Compound, Space group, Case, Theory, S at carrier concentration 1e+18 cm⁻³ and T = 300 K [μV/K], S at carrier concentration 1e+19 cm⁻³ and T = 300 K [μV/K], S at carrier concentration 1e+20 cm⁻³ and T = 300 K [μV/K], S at carrier concentration 1e+21 cm⁻³ and T = 300 K [μV/K]
Cd1 K2 O7 P2, C2/c, hole transport, r2SCAN + spin-orbit coupling, 632, 435, 247, 110